DFT results

With HSE06, we obtain for DyNi(SO4)(OH)3 [Pnma] (remark: 4f levels left out) a theoretical direct band gap of 5.70 eV.
Calculations on Cl4LiPbRb [P21/m, monoclinic] with r2SCAN+rVV10 yield a theoretical direct band gap of 4.46 eV and a theoretical E_g^SOC of 3.75 eV.